DFT results

ordered Sr0.75Ca0.25ZrO3 [Pm] by rSCAN -> lowest photon energy hν with α ≥ 10 μm⁻¹ 4.804 eV, optical reflectivity at a wavelength of 589 nm 12.83 %, optical constant n at 589 nm 2.116, extinction coefficient κ (λ = 589 nm) 0.000, optical constant n at 193 nm 2.467, extinction coefficient κ (λ = 193 nm) 1.085
ZnAs2 (zinc diarsenide) [Pna21] by DFT (PBEsol) -> lowest photon energy hν with α ≥ 10 μm⁻¹ 1.572 eV, optical reflectivity at a wavelength of 589 nm 43.73 %, optical constant n at 589 nm 4.360, extinction coefficient κ (λ = 589 nm) 1.505, optical constant n at 193 nm 1.287, extinction coefficient κ (λ = 193 nm) 2.522
Be2Si2NAs3 [C2] by GW (G0W0@r²SCAN) -> lowest photon energy hν with α ≥ 10 μm⁻¹ 2.912 eV, optical reflectivity at a wavelength of 589 nm 29.36 %, optical constant n at 589 nm 3.365, extinction coefficient κ (λ = 589 nm) 0.036, optical constant n at 193 nm 2.432, extinction coefficient κ (λ = 193 nm) 2.766
Mg2AgInS4 [Fmm2] by evGW0@r²SCAN -> lowest photon energy hν with α ≥ 10 μm⁻¹ 4.204 eV, optical reflectivity at a wavelength of 589 nm 14.25 %, optical constant n at 589 nm 2.213, extinction coefficient κ (λ = 589 nm) 0.000, optical constant n at 193 nm 2.408, extinction coefficient κ (λ = 193 nm) 1.152
CsRb3Li2Sb2 [Pm] by hybrid DFT (HSE06) -> lowest photon energy hν with α ≥ 10 μm⁻¹ 2.227 eV, optical reflectivity at a wavelength of 589 nm 27.55 %, optical constant n at 589 nm 3.178, extinction coefficient κ (λ = 589 nm) 0.300, optical constant n at 193 nm 1.082, extinction coefficient κ (λ = 193 nm) 0.957
Cs3TlK4S4 [Pm] by MN12-SX -> lowest photon energy hν with α ≥ 10 μm⁻¹ 2.985 eV, optical reflectivity at a wavelength of 589 nm 14.53 %, optical constant n at 589 nm 2.232, extinction coefficient κ (λ = 589 nm) 0.000, optical constant n at 193 nm 1.587, extinction coefficient κ (λ = 193 nm) 1.049
AgLiCdSiSe2S2 [P1] by optB86b-vdW -> lowest photon energy hν with α ≥ 10 μm⁻¹ 2.671 eV, optical reflectivity at a wavelength of 589 nm 23.93 %, optical constant n at 589 nm 2.906, extinction coefficient κ (λ = 589 nm) 0.152, optical constant n at 193 nm 2.247, extinction coefficient κ (λ = 193 nm) 1.672
Cs2CuAuCl6 [I4/mmm] by DFT (r2SCAN) -> lowest photon energy hν with α ≥ 10 μm⁻¹ 0.590 eV, optical constant n at 589 nm 0.978, optical constant n at 193 nm 1.819, extinction coefficient κ (λ = 193 nm) 0.200
MgSbSe3 [R-3] by r²SCAN+D3(BJ) -> lowest photon energy hν with α ≥ 10 μm⁻¹ 1.707 eV, optical reflectivity at a wavelength of 589 nm 36.38 %, optical constant n at 589 nm 3.555, extinction coefficient κ (λ = 589 nm) 1.267, optical constant n at 193 nm 1.992, extinction coefficient κ (λ = 193 nm) 1.983
ordered Mo0.75W0.25SSe [Pm] by r²SCAN+D3(BJ) -> lowest photon energy hν with α ≥ 10 μm⁻¹ 1.842 eV, optical reflectivity at a wavelength of 589 nm 40.08 %, optical constant n at 589 nm 4.396, extinction coefficient κ (λ = 589 nm) 0.480, optical constant n at 193 nm 1.636, extinction coefficient κ (λ = 193 nm) 2.345
Ag3TeS3F [R3m] by TASK -> lowest photon energy hν with α ≥ 10 μm⁻¹ 2.479 eV, optical reflectivity at a wavelength of 589 nm 21.09 %, optical constant n at 589 nm 2.699, extinction coefficient κ (λ = 589 nm) 0.007, optical constant n at 193 nm 1.984, extinction coefficient κ (λ = 193 nm) 0.979
CaHF (calcium hydride fluoride) [F-43m] by r²SCAN0 -> lowest photon energy hν with α ≥ 10 μm⁻¹ 7.555 eV, optical reflectivity at a wavelength of 589 nm 4.929 %, optical constant n at 589 nm 1.571, extinction coefficient κ (λ = 589 nm) 0.000, optical constant n at 193 nm 1.803, extinction coefficient κ (λ = 193 nm) 0.000
Cd2Zn2Hg2S3Se3 [Cm] by r²SCAN+rVV10 -> lowest photon energy hν with α ≥ 10 μm⁻¹ 2.416 eV, optical reflectivity at a wavelength of 589 nm 23.19 %, optical constant n at 589 nm 2.817, extinction coefficient κ (λ = 589 nm) 0.316, optical constant n at 193 nm 1.934, extinction coefficient κ (λ = 193 nm) 1.910
SrSnO3 (strontium stannate) [Imma] by LAK -> lowest photon energy hν with α ≥ 10 μm⁻¹ 4.306 eV, optical reflectivity at a wavelength of 589 nm 10.60 %, optical constant n at 589 nm 1.965, extinction coefficient κ (λ = 589 nm) 0.000, optical constant n at 193 nm 2.236, extinction coefficient κ (λ = 193 nm) 0.296
ZrMo2O8 [C2/c] by DFT (PBEsol) -> lowest photon energy hν with α ≥ 10 μm⁻¹ 3.339 eV, optical reflectivity at a wavelength of 589 nm 19.84 %, optical constant n at 589 nm 2.607, extinction coefficient κ (λ = 589 nm) 0.000, optical constant n at 193 nm 2.076
AgLiCdSiSe4 [I-4] by GW (G0W0@r²SCAN) -> lowest photon energy hν with α ≥ 10 μm⁻¹ 3.402 eV, optical reflectivity at a wavelength of 589 nm 18.88 %, optical constant n at 589 nm 2.536, extinction coefficient κ (λ = 589 nm) 0.000, optical constant n at 193 nm 2.231, extinction coefficient κ (λ = 193 nm) 1.335